First-principles data

crystal & case & method & remark & TS imaginary frequency (lower bound) [1/cm] \\
\hline
α-cristobalite SiO2(101) with 4.9 single silanols per nm² & etch step (*O)3SiF + CHF3(g) → (*O)2SiF2 + *OCHF2 (CHF3 breaking the Si-O back bond), 1.63 nm² cell & r2SCAN+rVV10 & so low a frequency is only rough & 195 \\